compound & space group & case & functional & mean atomic volume [Å³ per atom] \\
\hline
intermetallic MoRu & P-6m2 & -0.8% biaxial strain parallel to (0001) & PBE & 14.6 \\
wolframite-type ScTaO4 & - & - & r2SCAN & 11.7 \\